Computed values

We ran r²SCAN on sodium aluminum hydride (Na₃AlH₆) in P2₁/c and found that its Bader partial charge averaged over Na sites is 0.85 e, its Bader partial charge averaged over Al sites is 2.36 e and its Bader partial charge averaged over H sites is -0.82 e.
When yttrium aluminum germanide (Y₅AlGe₅) in Cmcm is calculated with r²SCAN, the Bader partial charge averaged over Y sites is 1.54 e, the Bader partial charge averaged over Al sites is 0.43 e and the Bader partial charge averaged over Ge sites is -1.63 e.
We ran r²SCAN+rVV10 on C₂₀H₂₀Br₂CuN₄O₄ in P1̄ and found that its Bader partial charge averaged over N sites is -1.35 e, its Bader partial charge averaged over H sites is 0.11 e, its Bader partial charge averaged over Cu sites is 1.02 e, its Bader partial charge averaged over C sites is 0.42 e, its Bader partial charge averaged over O sites is -1.25 e and its Bader partial charge averaged over Br sites is -0.59 e.
When Ga₆(BO₃)₅F₃ in P6₃/m is calculated with r²SCAN, the Bader partial charge averaged over Ga sites is 2.09 e, the Bader partial charge averaged over B sites is 2.43 e, the Bader partial charge averaged over O sites is -1.49 e and the Bader partial charge averaged over F sites is -0.76 e.
We ran r²SCAN on lithium manganese plutonium selenide (Li₄MnPu₃Se₈) in R3̄m and found that its Bader partial charge averaged over Li sites is 0.91 e, its Bader partial charge averaged over Mn sites is 1.21 e, its Bader partial charge averaged over Pu sites is 1.76 e and its Bader partial charge averaged over Se sites is -1.27 e.
We ran r²SCAN+rVV10 on HgAlTeI in P3m1 and found that its Bader partial charge averaged over Hg sites is -0.01 e, its Bader partial charge averaged over Al sites is 2.03 e, its Bader partial charge averaged over Te sites is -1.32 e and its Bader partial charge averaged over I sites is -0.71 e.
When C₁₆H₁₈NO₃P in P1̄ is calculated with r²SCAN+rVV10, the Bader partial charge averaged over C sites is 0.06 e, the Bader partial charge averaged over H sites is 0.07 e, the Bader partial charge averaged over P sites is 3.80 e, the Bader partial charge averaged over O sites is -1.45 e and the Bader partial charge averaged over N sites is -1.64 e.
When yttrium manganese oxide (YMnO₃) in P2₁/c is calculated with r²SCAN+U, the Bader partial charge averaged over Y sites is 2.23 e, the Bader partial charge averaged over Mn sites is 1.77 e and the Bader partial charge averaged over O sites is -1.33 e.